Simulation summary

N1 Sn1 Sr3 in Cmmm | r2SCAN+rVV10 | small-sphere absorption in water over the 400–700 nm range: 11 μm²/μm³ | small-sphere absorption in water over the 700–1350 nm range: 3.0 μm²/μm³
Au2 In1 Sr1 in P63/mmc | r2SCAN | small-sphere absorption in water over the 400–700 nm range: 31 μm²/μm³ | small-sphere absorption in water over the 700–1350 nm range: 4.7 μm²/μm³
Ge2 Ir2 La1 Mg1 in P-3m1 | r2SCAN | small-sphere absorption in water over the 400–700 nm range: 21 μm²/μm³ | small-sphere absorption in water over the 700–1350 nm range: 6.2 μm²/μm³
Fe2 Sc1 in Fd-3m | r2SCAN | small-sphere absorption in water over the 400–700 nm range: 15 μm²/μm³ | small-sphere absorption in water over the 700–1350 nm range: 4.7 μm²/μm³
Co3InSnS2 in R-3m | r2SCAN | small-sphere absorption in water over the 400–700 nm range: 12 μm²/μm³ | small-sphere absorption in water over the 700–1350 nm range: 5.3 μm²/μm³
HfPd7P2 in I4/mmm | r2SCAN | small-sphere absorption in water over the 400–700 nm range: 15 μm²/μm³ | small-sphere absorption in water over the 700–1350 nm range: 4.8 μm²/μm³
Ag1 Cu1 Zn1 in P4/nmm | r2SCAN | small-sphere absorption in water over the 400–700 nm range: 35 μm²/μm³ | small-sphere absorption in water over the 700–1350 nm range: 0.87 μm²/μm³
Ga2 Hf1 Sc1 in Amm2 | r2SCAN | small-sphere absorption in water over the 400–700 nm range: 18 μm²/μm³ | small-sphere absorption in water over the 700–1350 nm range: 7.3 μm²/μm³